When ZrNb5N6 (space group Cmmm) (at 6 gigapascals) is calculated with DFT-PBE, the V/N is 10.8 Å^3/atom. When Ti3Mn (space group Pm-3m) is calculated with AM05, the V/N is 15.2 Å^3/atom. When Sr2CdWO6 (space group Imm2) is calculated with SevenNet-0 (machine-learned potential), the V/N is 14.7 Å^3/atom. When NiAs-type MoN (space group P63/mmc) (at 2.5 GPa) is calculated with DFT-PBE, the unit-cell parameter a is 2.850 angstrom, the c lattice constant is 5.679 angstrom, the density ρ is 9.139 g/cm^3, the average nearest-neighbor distance ⟨dNN⟩ is 2.173 angstrom, the shortest N nearest-neighbour distance is 2.173 angstrom and the maximum distance from N to its first-shell neighbors is 2.173 angstrom. As measured, MoN (hexagonal) at ambient pressure has a density of 9.2 g/cm³ (298 K). We ran r2SCAN+D4 on MgS (space group P6_3mc) (-3% isotropic strain within the (0001) plane) and found that its me* is 0.28 m₀. We ran PET-OMat-S (machine-learned potential) on MgCoO2 (space group Pmc2_1) (remark: not the ground state) and found that its bulk modulus B0 is 121 GPa. We ran DFT-PBEsol on Ca3FeN3 (space group P6_3/m) (+0.5% isotropic strain within the (0001) plane) and found that its perpendicular strain ε⊥ along the (0001) normal is -0.237 %. When CrZrCN (space group Cm) is calculated with DFT-PBEsol, the density ρ is 6.781 g/cm^3, the average nearest-neighbor distance ⟨dNN⟩ is 2.136 angstrom, the unit-cell parameter a is 5.372 angstrom, the unit-cell parameter b is 3.156 angstrom, the c lattice constant is 5.218 angstrom and the cell angle beta (conventional cell) is 110.5 deg. We ran DFT-PBEsol on BaSrHf2O6 (space group Imm2) (+3.38% shear strain between [100] and [010]) and found that its calculated band gap Eg is 3.76 eV. We ran DFT-HSE06 on InMnO3 (space group P6_3/mmc) (-0.8% isotropic strain within the (0001) plane) (remark: not the ground state) and found that its magnetization M is 0.80 μ_B/atom. We ran rev-vdW-DF2 on AlB3N4 (space group P-6m2) (at 8 GPa) and found that its DOS within ~0.4 eV of EF is 0.172 states/eV per atom. When ZrPbSi2Ge4 (space group Pm) is calculated with DFT-PBE, the density ρ is 5.841 g/cm^3, the average nearest-neighbor distance ⟨dNN⟩ is 2.571 angstrom, the unit-cell parameter a is 7.079 angstrom, the unit-cell parameter b is 3.966 angstrom, the c lattice constant is 13.13 angstrom and the cell angle beta (conventional cell) is 95.96 deg. When BiMnO2S (space group P4mm) is calculated with HSEsol, the magnetization M is 0.80 μ_B/atom. We ran DFT-PBEsol on CdZnTe2 (space group P-4m2) (+2.4% biaxial strain in the (110) plane) and found that its harmonic average of the effective mass of holes over crystal directions is 0.139 m₀, its energy relative to the unstrained structure is 5.466 meV atom⁻¹ and its average in-plane normal stress (+ tensile, − compressive) is 1.154 GPa. When Mn2SeTe (space group P-6m2) is calculated with DFT-PBE (remark: doubtful), the DOS within ~0.2 eV of EF is 0.079 states/eV per atom. When YSiGeNbS8 (space group I-4m2) (-3% isotropic strain within the (001) plane) is calculated with DFT-PBE, the calculated band gap Eg is 0.69 eV.